According to ωB97M-V//PBE0-D3(BJ), the gas-phase reaction WCl3(NMe2)3 → WCl2(NMe2)3 + Cl (remark: the functionals disagree widely) has a bond strength as the dissociation enthalpy at T = 298 K of 256.4 kJ/mol, a ΔGr at 298 K and 1 bar of 214 kJ/mol, a ΔGr at 500 K and 1 bar of 185 kJ/mol and a ΔGr at 700 K and 1 bar of 157 kJ/mol.
At the ωB97M-V//PBE0-D3(BJ) level, the gas-phase reaction Ga(allyl) → Ga + allyl (remark: not checked against measurements) shows a bond strength as the dissociation enthalpy at T = 298 K of 219.1 kJ/mol, a ΔGr at 298 K and 1 bar of 184 kJ/mol, a ΔGr at 500 K and 1 bar of 159 kJ/mol and a ΔGr at 700 K and 1 bar of 134 kJ/mol.
At the CCSD(T)//PBE0-D3(BJ) level, the gas-phase reaction BH2(OEt) → BH(OEt) + H (remark: not checked against measurements) shows a bond strength as the dissociation enthalpy at T = 298 K of 435.0 kJ/mol.
At the r²SCAN-D4//PBE0-D3(BJ) level, the gas-phase reaction GeH3(OH) → GeH2(OH) + H shows a bond strength as the dissociation enthalpy at T = 298 K of 333.2 kJ/mol.
According to CCSD(T)//PBE0-D3(BJ), the gas-phase reaction BMe2(iPr) → BMe2 + iPr (remark: not checked against measurements) has a bond strength as the dissociation enthalpy at T = 298 K of 402.5 kJ/mol.
According to PBE0-D3(BJ), the gas-phase reaction GaMe3(NCMe) → GaMe3 + MeCN (NCMe: acetonitrile) (remark: this method missed its lab check) has a bond strength as the dissociation enthalpy at T = 298 K of 40.3 kJ/mol and a reaction entropy change at 298 K, 1 bar of 139 J/(mol K).
According to r²SCAN-D4//PBE0-D3(BJ), the gas-phase reaction SnH3(OMe) → SnH3 + OMe (remark: not checked against measurements) has a bond strength as the dissociation enthalpy at T = 298 K of 295.6 kJ/mol.
At the r²SCAN-D4//PBE0-D3(BJ) level, the gas-phase reaction Pb(NMe2)3 → Pb(NMe2)2 + NMe2 (remark: not checked against measurements) shows a bond strength as the dissociation enthalpy at T = 298 K of 75.6 kJ/mol.